First-principles data

Calculations on an O atom (bonded to 2 Ga and 1 Zn; 2.32 Å from the defect) at interstitial H (charge +1; as a hydroxyl; nearest metals Ga at 2.4 Å, Ga at 2.5 Å, Zn at 2.7 Å, Ga at 3.0 Å and Ga at 3.1 Å) in InGaZnO4 in the amorphous state with r2SCAN (remark: such values missed their lab check; a learned potential made the glass) yield a ¹⁷O quadrupole coupling C_Q (eQV_zz/h) of 5.67 MHz and an electric field gradient asymmetry parameter of 0.26.